Computed values

Task: estimate the r²SCAN result for a tetragonal Fe2 Mn1 Ni2 Pd1(1 1 0) slab (P4mm, tetragonal) (7.4 Å film) (remark: doubtful: it includes the strain energy of another functional's geometry).
Answer: surface energy σ 1.91 J m⁻²

Task: estimate the r²SCAN result for a tetragonal Ni1 Pt8(0 0 1) slab (I4/mmm, tetragonal) (7.7 Å film).
Answer: surface energy σ 2.07 J m⁻²

Q: What does MEAM (force field) give for the (100) surface of VPd5 (Cmmm) (7.7 Å film)?
A: The surface energy σ is 2.03 J m⁻².

Q: What does vdW-DF-cx give for a monoclinic ordered Sn0.4Ge0.6Te(0 1 0) slab (Cm, monoclinic) (8.5 Å film) (remark: doubtful: it includes the strain energy of another functional's geometry)?
A: The surface energy σ is 0.42 J m⁻².

Q: What does HISS give for a monoclinic C4 Mo1 Si3(0 1 0) slab (Cm, monoclinic) (6.1 Å film) (remark: doubtful: it includes the strain energy of another functional's geometry)?
A: The surface energy σ is 2.30 J m⁻².

Task: estimate the PBEsol result for a trigonal Cd2 Mg1 S6 Zn3(10-10) slab (P31m, trigonal) (17.6 Å film).
Answer: surface energy σ 0.38 J m⁻²

Task: estimate the PET-OMat-S (machine-learned potential) result for the (100) surface of LiAuS2 (C2/m) (10.1 Å film).
Answer: surface energy σ 0.15 J m⁻²

Q: What does PBEsol give for a rhombohedral Au1 In1 Pd2 Sc4(11-20) slab (R-3m, rhombohedral) (7.1 Å film)?
A: The surface energy σ is 1.25 J m⁻².

Task: estimate the HSE06 result for a tetragonal Au2 Ir1 Zn5(1 0 0) slab (I4/mmm, tetragonal) (8.0 Å film) (remark: doubtful: it includes the strain energy of another functional's geometry).
Answer: surface energy σ 1.11 J m⁻²

Task: estimate the PBEsol result for the (100) surface of CsSrCl3 (P4/mbm) (3.9 Å film).
Answer: surface energy σ 0.26 J m⁻²

Task: estimate the vdW-DF2 result for the (100) surface of Ir3Pt (I4/mmm) (3.8 Å film) (remark: doubtful: it includes the strain energy of another functional's geometry).
Answer: surface energy σ 2.08 J m⁻²

Q: What does HSE06 give for the (101) surface of CaMg5La4 (P4/mmm) (15.4 Å film) (remark: doubtful: it includes the strain energy of another functional's geometry)?
A: The surface energy σ is 0.85 J m⁻².

Q: What does r²SCAN+SOC give for the (10-10) surface of YPtSn (P-62m) (12.9 Å film) (remark: doubtful: it includes the strain energy of another functional's geometry)?
A: The surface energy σ is 1.38 J m⁻².

Q: What does r²SCAN give for the (101) surface of CrIr (P4/mmm) (6.4 Å film) (remark: doubtful)?
A: The surface energy σ is 1.99 J m⁻².

Task: estimate the vdW-DF3-opt1 result for a rhombohedral In2 Se6 Ta3(10-11) slab (R32, rhombohedral) (5.0 Å film) (remark: doubtful: it includes the strain energy of another functional's geometry).
Answer: surface energy σ 0.92 J m⁻²

Task: estimate the r²SCAN result for a tetragonal O3 S1 Zn4(1 0 0) slab (I-42m, tetragonal) (7.2 Å film).
Answer: surface energy σ 1.72 J m⁻²